DFT results

WMoSe4 (P-6m2), neutral Se-on-W antisite, 24-atom cell; optB86b-vdW; net spin moment of the cell: 0.000 μB; largest spin moment on one atom: 0.000 μB
YScTa2O8 (P2), neutral Sc interstitial, 24-atom cell; LDA (remark: doubtful); net spin moment of the cell: 0.009 μB; largest spin moment on one atom: 0.001 μB
RbLuF4 (R-3m), substitutional Sr impurity at the Rb site, 1 in 4; PBEsol (remark: doubtful); net spin moment of the cell: 0.111 μB; largest spin moment on one atom: 0.009 μB
SnGe3O8 (P2), neutral Ge monovacancy (site 1 of 3), 24-atom cell; AM05; net spin moment of the cell: 4 μB; largest spin moment on one atom: 0.539 μB
3C-silicon carbide (F-43m), substitutional Al impurity at the Si site, 1 in 16; PBE0 (remark: doubtful); net spin moment of the cell: 1 μB
zinc-blende magnesium selenide (F-43m), substitutional In impurity at the Mg site, 1 in 27; PBE (remark: doubtful); net spin moment of the cell: 0.247 μB; largest spin moment on one atom: 0.077 μB
Y2TaNbO8 (P2), substitutional N impurity at the O site (site 3 of 4), 6.25% N; r²SCAN; net spin moment of the cell: 1 μB
SnSi4C5 (R3m), neutral Si vacancy (site 2 of 4), 30-atom cell; PBEsol (remark: doubtful: the moment doesn't fit the electron count, so bands are partly filled on this k-mesh); net spin moment of the cell: 1.125 μB; largest spin moment on one atom: 0.268 μB
K2Hg2BiSb (P-6m2), Ag substituting for Hg (next to 3 Sb), 1 in 8; PBEsol (remark: doubtful: the moment doesn't fit the electron count, so bands are partly filled on this k-mesh); net spin moment of the cell: 0.508 μB; largest spin moment on one atom: 0.040 μB
kochkarite (PbBi4Te7) (P-3m1), neutral Bi vacancy (site 2 of 2), 36-atom cell; LDA (remark: doubtful: the moment doesn't fit the electron count, so bands are partly filled on this k-mesh); net spin moment of the cell: 1.17 μB; largest spin moment on one atom: 0.158 μB
KNi2Se2 (I4/mmm), neutral Ni-on-Se antisite, 25-atom cell; PBEsol (remark: doubtful); net spin moment of the cell: 0.524 μB; largest spin moment on one atom: 0.075 μB
magnesite (MgCO3) (R-3c), neutral Mg vacancy, 40-atom cell; PW91; net spin moment of the cell: 2 μB; largest spin moment on one atom: 0.159 μB
Ga3PAs2 (P3m1), neutral P-on-Ga antisite (site 3 of 6), 36-atom cell; TASK; net spin moment of the cell: 0.000 μB; largest spin moment on one atom: 0.000 μB
In2AlSbAs2 (I-4m2), neutral Al monovacancy, under -3% of biaxial strain in the (001) plane (on the ordered crystal's own axes), 30-atom cell; PBEsol (remark: doubtful); net spin moment of the cell: 0.005 μB; largest spin moment on one atom: 0.001 μB
MoSSe, substitutional P impurity at the S site in a sheet, 8.33% P; PBE; net spin moment of the cell: 1 μB; largest spin moment on one atom: 0.135 μB
Ti2NbWCo8 (Pmm2), neutral Ti monovacancy (next to 12 Co, 2 Ti and 2 W), 24-atom cell; PBEsol (remark: doubtful); net spin moment of the cell: 0.007 μB